* Σ3 (441)//(225) asymmetric tilt boundary about [1-10] in body-centered cubic tantalum: LAK + Landauer transport (remark: the same calculation in r2SCAN missed its lab check; may include another fault beside the boundary; a lower structure may exist; may depend on the cell's size) RA 1.34 fΩ m², mean electron reflectance with the (441) grain as the incident side 68.5 %, mean electron reflectance with the (225) grain as the incident side 68.8 %, area-normalised Landauer conductance, G/A 0.5141 ×10¹⁵ S/m²
* the N-terminated rock-salt TaN(111) / C11b MoSi2(110) junction, listed from the bottom up, matched at 7:3 surface cells, strained by up to 2.6%, each crystal's close-packed rows turned from the last one's by 19°: r²SCAN + Landauer transport (remark: this method missed its lab check on sharp joins of pure metals; an idealized interface; a layer is distorted or partly rebuilt; sensitive to the cell, as the crystal has few channels) RA 26.5 fΩ m²
* Si-rich antiphase boundary on (0 0 1) with displacement vector 1/3[0 0 1] in C11b WSi2: PBEsol + Landauer transport (remark: the same calculation in r2SCAN missed its lab check on pure metals' clean boundaries; sensitive to the cell, as the crystal has few channels) RA 2.20 fΩ m², average probability of electron reflection 24.8 %, area-normalised Landauer conductance, G/A 0.1129 ×10¹⁵ S/m²